First-principles data

1. monoclinic HfTiV2O8 in Pm, biaxially strained by +1.6% in the (010) plane: DFT-PBEsol largest O–ligand distance in the first coordination shell 2.106 angstrom
2. rhombohedral ordered Sc0.5In0.5N in R-3m: SevenNet-0 (machine-learned potential) volume per atom 12.3 Å^3/atom